Computed values

With DFT (PBE), we obtain for Al$_{5}$Ru (R-3c) a ρ of 4.356 g/cc, a mean NN distance of 2.726 Å, an a of 4.760 Å, a lattice parameter c of 27.51 Å and a Ru-site bond length averaged over the 12 nearest neighbours of 2.762 Å.
With DFT (PBEsol), we obtain for Al$_{2}$Pt$_{3}$Co$_{3}$ (Fmmm) a ρ of 13.07 g/cc, a mean NN distance of 2.589 Å, an a of 7.167 Å, a unit-cell parameter b of 7.478 Å, a lattice parameter c of 7.738 Å and a Pt-site bond length averaged over the 12 nearest neighbours of 2.639 Å.
Calculations on AlScIn$_{2}$O$_{6}$ (P4/mmm) with DFT (PBEsol) yield a ρ of 5.816 g/cc, a mean NN distance of 2.029 Å, an a of 5.391 Å, a lattice parameter c of 3.906 Å and an In-site bond length averaged over the 12 nearest neighbours of 2.719 Å.
Calculations on Ta$_{2}$NbSi$_{6}$ (C222) with DFT (PBE) yield a ρ of 7.840 g/cc, a mean NN distance of 2.583 Å, an a of 4.806 Å, a unit-cell parameter b of 8.327 Å, a lattice parameter c of 6.598 Å and a Ta-site bond length averaged over the 10 nearest neighbours of 2.714 Å.
With DFT (r2SCAN), we obtain for ZrHfSr$_{2}$O$_{6}$ (Pmm2) a ρ of 6.381 g/cc, a mean NN distance of 2.205 Å, an a of 4.126 Å, a unit-cell parameter b of 8.255 Å, a lattice parameter c of 4.133 Å and a Zr-site bond length averaged over the 6 nearest neighbours of 2.071 Å.
Calculations on CsNdO2 (I41/amd) with DFT (PBE) yield a ρ of 6.021 g/cc, a mean NN distance of 2.349 Å, an a of 5.545 Å, a lattice parameter c of 11.09 Å and a Cs-site bond length averaged over the 4 nearest neighbours of 2.834 Å. In experiments on CsNdO2 (β-RbScO2 type, P-6m2), the density is 6.28 g/cm³ (powder).
Calculations on 4H-SiC (P63mc) with rev-vdW-DF2 yield a ρ of 3.187 g/cc, a mean NN distance of 1.891 Å, an a of 3.089 Å, a lattice parameter c of 10.12 Å and a closest interatomic contact involving silicon of 1.890 Å. Experimentally, it has a density of 3.16 g/cm³ (4H) and a = 3.073, c = 10.05 Å (4H).
Calculations on Nb$_{8}$C$_{5}$ (R-3m) with DFT (PBE) yield a ρ of 7.666 g/cc, a mean NN distance of 2.187 Å, an a of 6.282 Å, a lattice parameter c of 15.28 Å and an average distance from the Nb site to its first coordination shell of 2.197 Å.
Calculations on SnBaO$_{2}$ (P4mm) with rev-vdW-DF2 yield a ρ of 6.533 g/cc, a mean NN distance of 2.343 Å, an a of 4.293 Å, a lattice parameter c of 3.973 Å and a Ba-site bond length averaged over the 4 nearest neighbours of 2.651 Å.
With DFT (r2SCAN), we obtain for SnHgZnTe3 (Cm) a ρ of 6.091 g/cc, a mean NN distance of 2.738 Å, an a of 14.08 Å, a unit-cell parameter b of 4.446 Å, a lattice parameter c of 7.065 Å and a ∠(a, c) of the conventional cell of 108.9 deg.
Calculations on CaNaBr$_{3}$ (Pm-3m) with DFT (r2SCAN) yield a ρ of 2.793 g/cc, a mean NN distance of 3.057 Å, an a of 5.646 Å and a Na-site bond length averaged over the 12 nearest neighbours of 3.993 Å.
Calculations on MoVN$_{2}$ (P-3m1) with DFT (PBE) yield a ρ of 7.753 g/cc, a mean NN distance of 2.098 Å, an a of 2.808 Å, a lattice parameter c of 5.484 Å and a V-site bond length averaged over the 6 nearest neighbours of 2.072 Å.
With DFT (PBE), we obtain for HfAl$_{2}$BaO$_{6}$ (Imm2) a ρ of 6.855 g/cc, a mean NN distance of 2.005 Å, an a of 5.537 Å, a unit-cell parameter b of 7.605 Å, a lattice parameter c of 5.359 Å and a Ba-site bond length averaged over the 5 nearest neighbours of 2.595 Å.
Calculations on Nb$_{2}$BiKO$_{6}$ (I-42m) with DFT (PBEsol) yield a ρ of 6.877 g/cc, a mean NN distance of 2.139 Å, an a of 5.633 Å, a lattice parameter c of 8.066 Å and a Bi-site bond length averaged over the 4 nearest neighbours of 2.578 Å.
Calculations on In2BAsSb2 (Pm) with DFT (PBE) yield a ρ of 5.603 g/cc, a mean NN distance of 2.459 Å, an a of 7.509 Å, a unit-cell parameter b of 4.194 Å, a lattice parameter c of 10.52 Å and a ∠(a, c) of the conventional cell of 91.59 deg.
Calculations on BaIn2SiGe (I4mm) with DFT (PBEsol) yield a ρ of 6.131 g/cc, a mean NN distance of 2.867 Å, an a of 4.595 Å, a lattice parameter c of 12.00 Å and a Ba-site bond length averaged over the 8 nearest neighbours of 3.500 Å.
Calculations on LaIBr (P-3m1) (ordered P-3m1 structure with 25% unlike-atom pairs) with PBE+D3(BJ) yield a ρ of 5.334 g/cc, a mean NN distance of 3.106 Å, an a of 4.169 Å and a lattice parameter c of 28.59 Å.
Calculations on NaAu3S2 (Fd-3m) with DFT (LDA) yield a ρ of 9.726 g/cc, a mean NN distance of 2.475 Å, an a of 12.28 Å and an Au-site bond length averaged over the 2 nearest neighbours of 2.378 Å.
With DFT (PBE), we obtain for AgAuPb4 (I422) a ρ of 11.67 g/cc, a mean NN distance of 3.075 Å, an a of 7.432 Å, a lattice parameter c of 5.840 Å and an Ag-site bond length averaged over the 10 nearest neighbours of 3.105 Å.
With DFT (PBE), we obtain for Ni3Al (Fm-3m) a ρ of 7.397 g/cc, a mean NN distance of 2.455 Å, an a of 5.671 Å and an Al-site bond length averaged over the 8 nearest neighbours of 2.455 Å. In experiments on Ni3Al (Pm-3m), the density is 7.5 g/cm³.
With DFT (PBE), we obtain for Sc6Y2CN (Fm-3m) a ρ of 3.836 g/cc, a mean NN distance of 2.514 Å, an a of 9.360 Å and an Y-site bond length averaged over the 12 nearest neighbours of 3.309 Å.
With DFT (PBE), we obtain for BiF$_{3}$ (Fm-3m) a ρ of 9.135 g/cc, a mean NN distance of 2.504 Å, an a of 5.783 Å and a closest interatomic contact involving bismuth of 2.504 Å. As measured, BiF3 (Fm-3m) has a density of 8.3 g/cm³ (cubic, 298 K) and a = 5.853 Å (cubic).
With DFT (PBEsol), we obtain for alpha-Fe a ρ of 8.554 g/cc, a mean NN distance of 2.415 Å, an a of 2.788 Å and a Fe-site bond length averaged over the 8 nearest neighbours of 2.415 Å. In the lab, it shows a density of 7.874 g/cm³ (at STP) and a = 2.866 Å (bcc, polycrystal, 298 K, high-purity vacuum-melted iron).
Calculations on BaZrO3 (I4/mcm) with DFT (PBE) yield a ρ of 6.093 g/cc, a mean NN distance of 2.284 Å, an a of 5.974 Å, a lattice parameter c of 8.449 Å and a Ba-site bond length averaged over the 8 nearest neighbours of 2.979 Å. When BaZrO3 (Pm-3m) is measured, the density is 6.26 g/cm³ (pycnometry).